First-principles data

A Ga atom (bonded to 4 O; 3.70 Å from the defect) at interstitial H (charge -1; as a hydroxyl; nearest metals Ga at 2.5 Å, In at 2.7 Å, Ga at 2.8 Å, Ga at 3.0 Å and In at 3.1 Å) in amorphous oxide of In and Ga in the atomic ratio 1:2 was studied in r²SCAN (remark: not checked against measurements; a learned potential made the glass; metals trap two of the electrons, and in HSE06 such forms are almost never as stable as charge +1; without the cell's charged background, about 0.2 eV higher per unit of positive charge; with the core hole its sign may differ), where its initial-state Ga 1s binding-energy shift (relative to its element's mean in the defect-free film) equals -0.07 eV and its initial-state Ga 1s binding-energy shift (relative to the same atom without the defect) equals 0.02 eV.
Within r²SCAN, a Ga atom (bonded to 4 O; 2.69 Å from the defect) at interstitial H (charge -1; as a hydroxyl; nearest metals Zn at 2.5 Å, Ga at 2.5 Å, Zn at 2.6 Å, Ga at 2.7 Å and Zn at 2.8 Å) in amorphous In-Ga-Zn oxide (In:Ga:Zn = 1:1:2) (remark: not checked against measurements; a learned potential made the glass; metals trap two of the electrons, and in HSE06 such forms are almost never as stable as charge +1; includes a lasting rearrangement of the glass; without the cell's charged background, about 0.2 eV higher per unit of positive charge; with the core hole its sign may differ) is found to have an initial-state Ga 1s binding-energy shift (relative to its element's mean in the defect-free film) of -0.03 eV and an initial-state Ga 1s binding-energy shift (relative to the same atom without the defect) of 0.04 eV.